Computed values

- Mo (110), bare, HfCl4 adsorbed on a full inhibitor layer of bis(dimethylamino)dimethylsilane (bound by SiMe2(NMe2)2 → SiC6H17N2* + ½ H2; 2.0 per nm²), 1.54 nm² cell, gas at 10 Pa: transition-state theory on r²SCAN+rVV10 (remark: not checked against measurements; it binds more strongly between the inhibitors; rates may be too high at low temperature; with estimated vibrations) log10 of the fractional coverage of physisorbed or chemisorbed intact molecules in equilibrium with the gas at 250 °C, not counting reactions -8.5
- GeO2 in non-crystalline form, reaction Ge-O + HF → Ge-F + H-O of one molecule with one Ge-O bond, at one 1.73 Å bond picked for a low transition state, with the attacked Ge bonded to 4 O, and the leaving O to 2 Ge at an angle of 130° to the bond: r²SCAN on r²SCAN+rVV10 geometries (remark: the same calculation in r2SCAN+rVV10 missed its lab check on reaction energies; a learned potential made the glass; other bonds change too; the attacked bond doesn't fully break) reaction energy ΔE referenced to the isolated molecule and the bare glass, negative if favorable -0.26 eV
- amorphous InGaZnO4 (cooled at 3 K/ps), Zn atom (bonded to 4 O and 1 H; to 4 O without the defect; 1.92 Å from the defect) at interstitial H (charge -1; as H on metal; nearest metals Zn at 1.6 Å, Zn at 1.9 Å, In at 2.5 Å, Zn at 2.7 Å and In at 2.8 Å): LAK on r²SCAN geometries (remark: such values missed their lab check; a learned potential made the glass; usually not the lowest form at this charge; includes a lasting rearrangement of the glass; the sign means little, as η is near 1) nuclear quadrupole coupling constant C_Q of ⁶⁷Zn -11.2 MHz
- amorphous In-Ga-Zn oxide (In:Ga:Zn = 1:3:6), Ga atom (bonded to 4 O; 2.50 Å from the defect) at an O vacancy (charge +2; the missing O was bonded to 1 Ga and 3 Zn; nearest metals Zn at 2.2 Å, Ga at 2.5 Å, Zn at 2.6 Å, Zn at 2.7 Å and Zn at 3.4 Å): DFT-r2SCAN (remark: not checked against measurements; a learned potential made the glass; without the cell's charged background, about 0.2 eV higher per unit of positive charge; with the core hole its sign may differ) initial-state contribution to the Ga 1s binding energy shift from the average over Ga atoms in the defect-free film 0.80 eV, initial-state gallium 1s core-electron binding energy minus that of the same atom without the defect 0.49 eV
- amorphous indium gallium zinc oxide with an atomic ratio of In:Ga:Zn = 1:2:1, O atom (neighbours Ga at 1.90 Å (which has 3 O), Ga at 1.91 Å (5 O), Zn at 2.09 Å (5 O), In at 2.28 Å (6 O); 2.95 Å from the defect) at an O vacancy (charge +1; the missing O was bonded to 2 Ga and 1 Zn; nearest metals Ga at 1.7 Å, Zn at 2.0 Å, Ga at 2.6 Å, Zn at 3.4 Å and Ga at 3.5 Å): DFT-r2SCAN (remark: not checked against measurements; a learned potential made the glass; this form is never the stable one in HSE06) ¹⁷O isotropic hfcc -38.8 MHz, smallest-magnitude principal value of the ¹⁷O hyperfine tensor -31.0 MHz, ¹⁷O hyperfine tensor eigenvalue of second-largest magnitude -31.1 MHz, largest-magnitude principal value of the ¹⁷O hyperfine tensor -54.4 MHz
- zinc blende gallium arsenide, arsenic vacancies, charge +3, no free-carrier scattering, 1e20 defects/cm³: PBEsol (partly with r²SCAN force constants) + T-matrix and Boltzmann transport (remark: the same calculation in r2SCAN missed its lab check on dopants that give free carriers; the defect's scattering is probably a little low; a lower structure may have been missed; this charge state may not be the stable one) lattice thermal conductivity reduction at 300 K 61 %, additional thermal resistivity at 300 K 44 m K/kW
- reaction WCl5* + SiI3* → WCl4* + SiClI3* on the Si-terminated tetragonal WSi2(112) surface: optB88-vdW//rev-vdW-DF2 (remark: the same calculation in rev-vdW-DF2 missed its lab check; a much lower path may exist; a reactant or product has no intact minimum; further bonds break past the saddle) activation barrier with respect to the separately adsorbed reactants 1.19 eV
- CH3C(CH2)OH adsorbed on CoAl(110) exposing both Al and Co atoms: detailed balance with unit sticking on optB88-vdW//rev-vdW-DF2 (remark: the same calculation in rev-vdW-DF2 missed its lab check on binding energies) log10(k_des/s⁻¹) at 200 °C 3.2, log10(k_des/s⁻¹) at 300 °C 5.9, log10(k_des/s⁻¹) at 400 °C 7.7
- gas-phase dissociation TaCl4(StBu) → TaCl4 + StBu: ωB97M-V//ωB97X-D3(BJ) (remark: not checked against measurements) bond cleavage energy at 0 K 2.59 eV
- zinc blende GeSi, boron replacing germanium (B(Ge)), ordered model, charge -1, no free-carrier scattering, 1e20 defects/cm³: r²SCAN + T-matrix and Boltzmann transport (remark: this method missed its lab check on dopants that give free carriers; the real, disordered material conducts heat much less well) phonon thermal conductivity at 300 K with the defect's mass mismatch but unchanged force constants 83.8 W m-1 K-1, lattice thermal conductivity κL at 300 K including only the force-constant perturbation of the defect 100 W m-1 K-1
- reaction Ru(dmbd)(CO)2* → Ru(dmbd)(CO)* + CO* on Ru/Si-terminated CsCl-type RuSi(110), dmbd: 2,3-dimethylbutadiene: rev-vdW-DF2 (remark: this method missed its lab check) reaction barrier measured from the adsorbed reactant 0.12 eV
- amorphous In-Ga-Zn oxide (In:Ga:Zn = 3:1:2), Zn atom (bonded to 3 O; to 4 O without the defect; 2.23 Å from the defect) at interstitial H (charge -1; as a hydroxyl; nearest metals Zn at 2.2 Å, In at 2.4 Å, In at 2.6 Å, In at 2.7 Å and Ga at 3.0 Å): HSE06 on r²SCAN geometries (remark: such values missed their lab check; a learned potential made the glass; metals trap two of the electrons, and in HSE06 such forms are almost never as stable as charge +1) nuclear quadrupole coupling constant C_Q of ⁶⁷Zn 21.7 MHz